First-principles data

Formula  Space group  System  Theory  Result
CrNb$_6$As$_4$  C2/m, No. 12  -  DFT (PBE)  unit-cell edge length a 15.34 Å; lattice parameter b 3.526 Å; lattice parameter c 14.32 Å; conventional-cell β 104.4 degrees
SnTiTe$_4$  P3m1, No. 156  -  rev-vdW-DF2  unit-cell edge length a 3.959 Å; lattice parameter c 13.18 Å; density 6.282 g/cm^3; mean NN distance 2.875 Å
VTiHf$_2$O$_8$  P2, No. 3  -  DFT (PBEsol)  unit-cell edge length a 5.445 Å; lattice parameter b 5.463 Å; lattice parameter c 5.675 Å; density 6.527 g/cm^3; mean NN distance 1.933 Å; conventional-cell β 118.4 degrees
Ni$_6$ScC$_2$Te$_2$  Pm, No. 6  +1.2% isotropic strain within the (100) plane  DFT (PBEsol)  unit-cell edge length a 6.396 Å; lattice parameter b 3.643 Å; lattice parameter c 7.119 Å; density 7.041 g/cm^3; mean NN distance 2.018 Å; min. C–1NN distance 1.803 Å